Calculated properties

Q: What does RPBE on rescaled r2SCAN geometries give for interstitial I in Al3Sc in Pm-3m (I takes a site of Al and pushes that atom out, under 1 bar of I2, if no compound forms) (remark: not checked against measurements; the small cell strains the interstitial, raising its energy)?
A: The log10 of the solubility in I atoms per host atom (100 °C) is -77.8, the log10 of the solubility in I atoms per host atom (400 °C) is -45.0 and the log10 of the solubility in I atoms per host atom (800 °C) is -29.8.

Q: What does PBEsol on rescaled r2SCAN geometries give for I trapped at a vacancy in W in Im-3m (vacancies in equilibrium, under 1 bar of I2, if no compound forms) (remark: not checked against measurements)?
A: The log10 of the solubility in I atoms per host atom (100 °C) is -63.3, the log10 of the solubility in I atoms per host atom (400 °C) is -37.3 and the log10 of the solubility in I atoms per host atom (800 °C) is -25.1.

Task: estimate the r²SCAN result for the I–vacancy complex in iridium in Fm-3m (equilibrium vacancies, 1 bar I2, compound formation excluded) (remark: not checked against measurements).
Answer: log10 of the solubility in I atoms per host atom (100 °C) -70.2, log10 of the solubility in I atoms per host atom (400 °C) -40.8 and log10 of the solubility in I atoms per host atom (800 °C) -27.2

Task: estimate the r²SCAN result for an I interstitial in copper dialuminide (CuAl2) in I4/mcm, tetragonal (in equilibrium with HI and H2 at 1 bar each, compound phases excluded) (remark: not checked against measurements; the small cell strains the interstitial, raising its energy).
Answer: log10 of the solubility in I atoms per host atom (100 °C) -68.7, log10 of the solubility in I atoms per host atom (400 °C) -40.2 and log10 of the solubility in I atoms per host atom (800 °C) -26.9

Task: estimate the r2SCAN+rVV10 on rescaled r2SCAN geometries result for an I interstitial in titanium nitride (TiN) in Fm-3m, cubic (kick-out configuration with I on the N site, in equilibrium with 1 bar HI and 1 bar H2, provided no compound precipitates) (remark: not checked against measurements; the small cell strains the interstitial, raising its energy).
Answer: log10 of the solubility in I atoms per host atom (100 °C) -208.3, log10 of the solubility in I atoms per host atom (400 °C) -117.8 and log10 of the solubility in I atoms per host atom (800 °C) -75.7